First-principles data

Q: What does LDA give for As substituting for Sb (site 2 of 3) in Y6Sb5Se (C2/m) (1 in 15) (remark: doubtful: it includes the strain energy of another functional's geometry)?
A: The ΔE_sub is -0.68 eV.

Task: estimate the HSE result for a (001) slab of Ba-Ca-Sn compound BaCa2Sn (Cmcm) (film thickness 13.5 Å).
Answer: D(E) averaged from about 0.2 eV below to about 0.2 eV above EF 0.781 states/eV per atom

Q: What does GGA-PBEsol give for the La-Pd-Zn compound La2Pd2Zn (C2/m)?
A: The bulk modulus B is 85 GPa.

Task: estimate the GGA-PBEsol result for Si-site Sn (next to 4 Ge, 1 Mo, 1 Si and 4 W) in WMoGeSi3 (P4mm) (1-in-12 replacement).
Answer: ΔE_sub 1.85 eV

Q: What does BEEF-vdW give for Ru-site Ni (next to 1 Hf and 7 Sc) in Sc-Hf-Ru compound Sc2HfRu3 (P-3m1) (1-in-18 replacement) (remark: doubtful: it includes the strain energy of another functional's geometry)?
A: The ΔE_sub is -0.16 eV.

Task: estimate the MACE-MPA-0 (machine-learned potential) result for the Rh-Ni-Al compound Rh5NiAl4 (P4/mmm).
Answer: bulk modulus B 199 GPa

Task: estimate the r²SCAN+D3(BJ)-ATM result for a (100) slab of Ba-Ag-Bi compound BaAgBi (P4/nmm) (film thickness 5.0 Å).
Answer: E_vac − E_CBM 2.52 eV

Task: estimate the GGA-PBEsol result for a (001)-oriented film of Ra2AuO3 (radium gold oxide) (~13 Å thick, indexed on the ordered crystal's axes, outermost Ra replaced by Sr).
Answer: vacuum work function 2.27 eV